DFT results

Calculations on Ru(tmm)(CO)3 adsorbed on Ru(10-15) precovered with 11.8 H per nm² (1.69 nm² cell, tmm: trimethylenemethane) with rev-vdW-DF2 (remark: a ligand is bound by another atom than usual) yield a Ru-O bond length within the adsorbate of 2.35 Å.